When the reaction Mo(NtBu)2(NMe2)2 → Mo(NtBu)(NMe2)2* + NtBu* (Mo(NtBu)2(NMe2)2 = bis(tert-butylimido)bis(dimethylamido)molybdenum) at a full inhibitor layer of butanal (bound by butanal → C4H7O* + ½ H2; 4.0 per nm²), less one molecule per cell, on clean W(110) (1.48 nm² supercell) is calculated with r2SCAN+rVV10 (remark: an unconfirmed saddle; its electronic state is in doubt), the Bader charge on the reacting Mo atom in the transition state is 2.06 e and the Bader charge on the reacting N atom in the transition state is -1.20 e.
We ran r2SCAN+rVV10 on the reaction Ru(tmm)(CO)3 → C7H5O3Ru* + H* (by C-H scission; Ru(tmm)(CO)3 = tricarbonyl(trimethylenemethane)ruthenium) at a full inhibitor layer of acetylacetone (enol) (bound by Hacac → C5H7O2* + ½ H2; 3.3 per nm²) on clean Mo(110) (1.54 nm² supercell) and found that its Bader charge on the reacting Mo atom in the transition state is 0.34 e, its Bader charge on the reacting C atom in the transition state is -0.47 e and its Bader charge on the reacting H atom in the transition state is -0.15 e.